First-principles data

crystal, space group, theory, ΔE_mix vs. Fm-3m K2Te and Fm-3m K2Se [meV per atom]
K4TeSe, P4/mmm, r²SCAN, 8.542